Calculated properties

r2SCAN+rVV10 gives an unsupported (011) nanosheet comprising 7 cationic layers of antipolar Pbca-HfO2 (10.0 x 5.2 x 5.0 Å reference cell for hkl, uncovered surfaces) (remark: not checked against measurements; the k-mesh can miss a band edge) a mean IE of the two faces of 6.74 eV, a χ (mean of both faces) of 2.15 eV and a calculated bandgap (counting any surface states) of 4.59 eV.
one-shot HSE06 on r2SCAN+rVV10 orbitals and geometries predicts that a free-standing ZrO2 slab (parent phase: monoclinic P21/c, orientation: (-101), cation layers: 5) (pristine surface) (remark: this method missed its lab check; the k-mesh can miss a band edge) has an ionisation potential from the bulk valence band maximum averaged over the two faces of 7.66 eV.
one-shot HSE06 on r2SCAN+rVV10 orbitals and geometries gives a free-standing (010) film of 6 cation layers cut from non-polar orthorhombic (Pbcn) Hf0.5Zr0.5O2 (indexed on a 4.9 × 5.7 × 5.2 Å cell, Hf and Zr in alternate planes, with 2 H2O taken up on each face per 26 Å² cell) (remark: this method missed its lab check; it may have no barrier to the lower form; sensitive to the arrangement of H; only metastable; the k-mesh can miss a band edge) an ionization energy from the bulk VBM at the surface with the higher vacuum level of 7.61 eV and an ionization energy from the bulk VBM at the surface with the lower vacuum level of 7.03 eV.